W on Zr's site in ZrO2 (space group Pca21) was studied in DD-RSH-CAM (remark: further charges may be stable), where its (-/3-) charge transition level above the VBM equals 5.74 eV, its (-/3-) charge transition level below the CBM equals 0.71 eV, its (3-/4-) charge transition level above the VBM equals 5.99 eV and its (3-/4-) charge transition level below the CBM equals 0.45 eV.
Interstitial H in Y4N2S3 (space group Pnnm) was studied in r2SCAN with HSE06 band edges, where its (+/-) charge transition level above the VBM equals 1.91 eV and its (+/-) charge transition level below the CBM equals 0.22 eV.
A vacancy on the S sublattice in InMg2AgS4 (space group I-42m, no. 121) was studied in DD-RSH-CAM (remark: further charges may be stable), where its (2+/0) charge transition level above the VBM equals 1.78 eV and its (2+/0) charge transition level below the CBM equals 1.84 eV.
Within HSE, C on Sb's site in Sr3AlSb3 (space group Cmce) (site 8f at 0 0.21 0.39) is found to have a (+/-) charge transition level above the VBM of 0.33 eV and a (+/-) charge transition level below the CBM of 0.69 eV.
Te on Cd's site in HgCd3Te4 (space group P-43m) was studied in HSE, where its (2+/+) charge transition level above the VBM equals 0.24 eV, its (2+/+) charge transition level below the CBM equals 0.88 eV, its (+/0) charge transition level above the VBM equals 0.39 eV and its (+/0) charge transition level below the CBM equals 0.73 eV.
Experiment gives ZnS (phase not stated) a defect level above the valence band of 1.75 eV (for Fe, single donor (0/+)). Fe on Zn's site in 6H-ZnS (space group P63mc) (site 2b at 1/3 2/3 0.83) was studied in r2SCAN with HSE06 band edges (remark: further charges may be stable), where its (+/0) charge transition level above the VBM equals 1.10 eV, its (+/0) charge transition level below the CBM equals 2.29 eV, its (0/-) charge transition level above the VBM equals 2.85 eV and its (0/-) charge transition level below the CBM equals 0.54 eV.
Within r2SCAN with HSE06 band edges, Zn on the Sr site in monoclinic WZnSr2O6 (remark: further charges may be stable; The perfect crystal gains by a distortion that a defect or a carrier set off in another calculation, so it is probably unstable at 0 K, and these numbers are for the undistorted form) is found to have a (2+/0) charge transition level above the VBM of 0.65 eV and a (2+/0) charge transition level below the CBM of 3.93 eV.
Al on Si's site in high-pressure clinoenstatite (MgSiO3) (space group C2/c) was studied in r2SCAN with HSE06 band edges, where its (0/-) charge transition level above the VBM equals 1.58 eV and its (0/-) charge transition level below the CBM equals 5.06 eV.
Sr on La's site next to Y on La's site in hexagonal La2O3 (space group P-3m1) was studied in r²SCAN, where its (0/-) charge transition level above the VBM equals 0.05 eV.
N incorporated on the Se sublattice in SnCdAg2SeS3 (space group Cm, no. 8) was studied in r2SCAN+rVV10 with HSE06 band edges, where its (0/-) charge transition level above the VBM equals 0.67 eV and its (0/-) charge transition level below the CBM equals 0.46 eV.
Nd incorporated on the Ge sublattice in alpha-Ge3N4 (Wyckoff 6c, x = 0.08, y = 0.51, z = 0) was studied in r2SCAN with HSE06 band edges (remark: 4f levels left out), where its (0/-) charge transition level above the VBM equals 1.04 eV and its (0/-) charge transition level below the CBM equals 2.75 eV.
O vacancy in Sr(OH)2 (space group Pnma) was studied in DD-RSH-CAM (remark: further charges may be stable), where its (2+/0) charge transition level above the VBM equals 5.09 eV and its (2+/0) charge transition level below the CBM equals 3.47 eV.
Within r2SCAN+rVV10 with HSE06 band edges, N incorporated on the Te sublattice in Mg3TeSe2 (space group Cc, no. 9) (remark: further charges may be stable) is found to have a (0/-) charge transition level above the VBM of 0.75 eV and a (0/-) charge transition level below the CBM of 2.50 eV.
Within r2SCAN+rVV10 with HSE06 band edges, Sb incorporated on the Sn sublattice in ordered Mg0.5Hg0.5SnP2 (space group I-4, no. 82) (Wyckoff 2d, x = 0, y = 0.5, z = 0.75) is found to have a (+/0) charge transition level above the VBM of 1.33 eV and a (+/0) charge transition level below the CBM of 0.02 eV.
Within r2SCAN with HSE06 band edges, Ta on Ge's site in GeTa2O6 (space group Cc) is found to have a (3+/2+) charge transition level above the VBM of 1.79 eV, a (3+/2+) charge transition level below the CBM of 1.51 eV, a (2+/0) charge transition level above the VBM of 2.48 eV, a (2+/0) charge transition level below the CBM of 0.82 eV, a (0/-) charge transition level above the VBM of 2.80 eV and a (0/-) charge transition level below the CBM of 0.50 eV.
Within r2SCAN with HSE06 band edges, N on S's site in Mg2ZnSe2S (space group Cmc21) (remark: further charges may be stable) is found to have a (0/-) charge transition level above the VBM of 0.84 eV and a (0/-) charge transition level below the CBM of 2.69 eV.